DFT results

According to LDA, MgAg5 in #189 has a N(E) within ~0.2 eV of EF of 0.272 states/eV per atom.

At the r²SCAN level, La2Ni3Ge in #187 ((0001) plane strained biaxially by -1%) shows a N(E) within ~0.2 eV of EF of 0.674 states/eV per atom, an E_strained − E_unstrained of 2.286 meV atom⁻¹ and a half-trace of the in-plane stress tensor (compression negative) of -1.863 GPa.

At the r2SCAN+rVV10 level, Ir2Si in #225 shows a N(E) within ~0.2 eV of EF of 0.773 states/eV per atom and a mean carrier speed at the Fermi energy of 6.862 10⁵ m/s.

According to HSE, BaCo2Sn2 in #139 (fixed BaIr2Sn2 cell) (remark: doubtful: the run may have ended in a false, metastable or unconverged electronic or spin state) has a N(E) within ~0.2 eV of EF of 0.383 states/eV per atom, an electron spin polarization in an energy window around EF of -36.97 % and a largest local spin magnetic moment μ_spin of 2.364 μ_B.